First-principles data

According to rev-vdW-DF2, a two-dimensional structure of Hf2ZrTiSe8 in C2/m (N = 2 layers) has a conduction band minimum below the vacuum level of 5.51 eV.